Computed values

We ran r²SCAN on FeTi3S6 (P-31c) and found that its electrons per atom (filled shells, Fe 3d) is 6.3, its band centre from the Fermi level (filled shells, Fe 3d) is -3.77 eV, its electrons per atom (filled shells, Ti 3d) is 2.7, its band centre from the Fermi level (filled shells, Ti 3d) is -3.41 eV, its electrons per atom (filled shells, S 3p) is 4.7 and its band centre from the Fermi level (filled shells, S 3p) is -4.00 eV. When FeRuSi2 (P4/mmm) is calculated with r²SCAN, the log moment slope with log volume is 6.08 and the hydrostatic bulk modulus is 263 GPa. We ran r2SCAN+rVV10 on LaIrIn2Bi (P4/mmm) and found that its mean Bader charge (La) is 1.51 e, its mean Bader charge (Ir) is -1.44 e, its mean Bader charge (In) is 0.46 e and its mean Bader charge (Bi) is -0.98 e. We ran r²SCAN on V2NiPd6 (Fmmm) and found that its elastic constant (C11) is 243 GPa, its elastic constant (C12) is 149 GPa, its elastic constant (C13) is 154 GPa, its elastic constant (C22) is 249 GPa, its elastic constant (C23) is 145 GPa and its elastic constant (C33) is 251 GPa. When PrVO4 (I41/amd) is calculated with r2SCAN shifted to the HSE06 gap (remark: 4f levels left out), the onset of direct absorption at 1 per μm is 4.82 eV, the calculated onset above band gap is 0.29 eV, the onset of direct absorption at 10 per μm is 5.24 eV, the direct absorption at 589 nm is 0.00 per μm and the efficiency of an ideal solar cell 0.5 μm thick by direct absorption is 0.0 %. When C12H16N6NiO2S2 (P-1) is calculated with r2SCAN+rVV10, the hole mass (at 6° from [11−1]) is 3.4 m_e, the hole mass (at 5° from [1−10]) is 13 m_e and the hole mass (at 9° from [101]) is 17 m_e. We ran r2SCAN+rVV10 shifted to the HSE06 gap on CsTl2HCl4 (Fmm2) and found that its onset of direct absorption at 1 per μm is 3.34 eV, its calculated onset above band gap is 0.54 eV, its onset of direct absorption at 10 per μm is 4.24 eV, its direct absorption at 589 nm is 0.00 per μm and its efficiency of an ideal solar cell 0.5 μm thick by direct absorption is 1.7 %. We ran r²SCAN on Li3Mn2PaSe6 (C2/m) and found that its electrons per atom (filled shells, Mn 3d) is 5.3, its band centre from the valence band top (filled shells, Mn 3d) is -2.91 eV, its electrons per atom (filled shells, Pa 6d) is 2.8, its electrons per atom (filled shells, Pa 5f) is 1.7, its band centre from the valence band top (filled shells, Pa 5f) is -1.48 eV and its electrons per atom (filled shells, Se 4p) is 4.8. When KHC3O2 (P21/c) is calculated with r2SCAN + spin-orbit coupling, the valence spin splitting is 0.00 meV, the valence spin splitting coefficient α is 0.00 eV Å, the conduction spin splitting is 0.00 meV and the conduction spin splitting coefficient α is 0.00 eV Å. When La2AgIn2 (C2/m) is calculated with r²SCAN, the width of hyperbolic range is 0.00 eV and the mean interband ε2 from 800 to 2500 nm is 32. When Sr2Cu2Ag (Immm) is calculated with r²SCAN, the states at the Fermi level is 0.40 per eV per atom. We ran r2SCAN+rVV10 on MgSb4Se7 (C2/m) and found that its field gradient Vzz (Mg) is -1.15 ×10²¹ V/m², its field gradient's asymmetry (Mg) is 0.07, its quadrupole coupling size (Mg) is 5.55 MHz and its highest NQR line (Mg) is 1.66 MHz.